r²SCAN run on Si dangling bond (backed by two C and one N) with added OH near the interface of nitrided SiO2 on 4H-SiC(11-20), Δz = 0.7 Å into 4H-SiC from interface 1 (remark: one site in one model; the site was built around H, so may be tight; a lower structure may be missing; its depth differs with its charge; not checked against measurements) finished: passivation reaction energy (negative if exothermic) exchanging atoms with O2 molecules and H2 molecules (Fermi level at mid-gap of 4H-SiC) = -5.18 eV, passivation reaction energy (negative if exothermic) from H2O, releasing 1/2 H2 (Fermi level at mid-gap of 4H-SiC) = -2.69 eV
HISS run on a C dangling bond (backed by three Si) with added OH near the interface of Al2O3 on 4H-SiC(0001), 1.0 Å into the 4H-SiC from interface 2, the C face, (000-1), of 4H-SiC against Al2O3 (remark: one site in one model; the site was built around H, so may be tight; a lower structure may be missing; includes a wider rearrangement of the stack; involves a charge that breaks a bond of the interface's own; its depth differs with its charge; not checked against measurements) finished: passivation reaction energy (negative if exothermic) exchanging atoms with O2 molecules and H2 molecules (Fermi level at mid-gap of 4H-SiC) = -4.20 eV, passivation reaction energy (negative if exothermic) from H2O, releasing 1/2 H2 (Fermi level at mid-gap of 4H-SiC) = -1.44 eV